Simulation summary

- CsBiTi2O6 (space group P4/mmm): GGA-PBE ρ_calc 5.38 g/cm^3, ΔE vs. competing phases 25 meV/atom, atomization energy per atom 5.66 eV atom⁻¹
- Mo3Re (space group Fm-3m): r²SCAN ρ_calc 12.77 g/cm^3, ΔE vs. competing phases 24 meV/atom, atomization energy per atom 6.09 eV atom⁻¹, Fermi-level density of states 0.90 per eV per atom
- SnIrSe (space group P2_1/c): r²SCAN ρ_calc 10.59 g/cm^3, ΔE vs. competing phases 11 meV/atom, atomization energy per atom 4.74 eV atom⁻¹
- ordered Hf0.5Zr0.5N (space group P6_3/mmc): r²SCAN ρ_calc 10.45 g/cm^3, atomization energy per atom 7.32 eV atom⁻¹, Fermi-level density of states 0.147 per eV per atom